Computed values

titanium oxyfluoride (space group #123) | LDA | elastic modulus C33 564.5 GPa | elastic modulus C44 44.71 GPa | isotropic Poisson ratio (VRH) 0.287 | polycrystalline P-wave velocity 9.030 km/s | aggregate shear-wave velocity V_S 4.931 km/s | Debye temperature Θ_D from the average sound velocity 686.2 K
Mg4Pt2PdCu (space group R-3m) | r2SCAN | elastic modulus C33 208.3 GPa | elastic modulus C44 27.35 GPa | isotropic Poisson ratio (VRH) 0.379 | polycrystalline P-wave velocity 4.114 km/s | aggregate shear-wave velocity V_S 1.813 km/s | Debye temperature Θ_D from the average sound velocity 244.7 K
Au1 Rh2 (space group #164) | r2SCAN | elastic modulus C33 335.9 GPa | elastic modulus C44 69.89 GPa | isotropic Poisson ratio (VRH) 0.329 | polycrystalline P-wave velocity 4.762 km/s | aggregate shear-wave velocity V_S 2.402 km/s | Debye temperature Θ_D from the average sound velocity 324.8 K
Li3 S1 Sb1 Se3 (space group #160) | r2SCAN | elastic modulus C33 13.54 GPa | elastic modulus C44 7.71 GPa | isotropic Poisson ratio (VRH) 0.248 | polycrystalline P-wave velocity 2.388 km/s | aggregate shear-wave velocity V_S 1.383 km/s | Debye temperature Θ_D from the average sound velocity 145.1 K